DFT results

With RPBE on rescaled r2SCAN geometries, we obtain for an unsupported Ø 1.58 nm nanowire with [100] axial orientation, made of intermetallic Al₃Ti in I4/mmm, No. 139 (D0_22, 48-atom repeat unit (Al₃₆Ti₁₂)) (remark: functionals differ widely on its moments) a density of states at the Fermi level of 0.629 states/(eV atom).
With RPBE on rescaled r2SCAN geometries, we obtain for a free-standing 0.49 nm thick (111) film of Nb3Al in Pm-3n (7 atomic layers, both faces Al-terminated) a density of states at the Fermi level of 1.00 states/(eV atom).